With HSE, we obtain for HfCuRbTe₃ (Pnma) a net magnetic moment μ of 0.00 Bohr magnetons per atom.

Calculations on Hf₄SbN₃ (P6₃/mmc) with r²SCAN yield a net magnetic moment μ of 0.00 Bohr magnetons per atom.

With r²SCAN, we obtain for BaMg₂P₂O₈ (R-3) a net magnetic moment μ of 0.00 Bohr magnetons per atom.

With r2SCAN+rVV10, we obtain for DyICl₂ (Cmcm) (remark: 4f moments left out) a net magnetic moment μ of 0.00 Bohr magnetons per atom.

With r2SCAN+rVV10, we obtain for Li3Nb7O19 (P63/m) a net magnetic moment μ of 0.00 Bohr magnetons per atom.

With r2SCAN+rVV10, we obtain for AuY₂Te (Cmcm) a net magnetic moment μ of 0.00 Bohr magnetons per atom.

Calculations on AlCa₂F₇ (Pnma) with r2SCAN+rVV10 yield a net magnetic moment μ of 0.00 Bohr magnetons per atom.

Calculations on Sn₂BaO₃ (Cmcm) with r2SCAN+rVV10 yield a net magnetic moment μ of 0.00 Bohr magnetons per atom.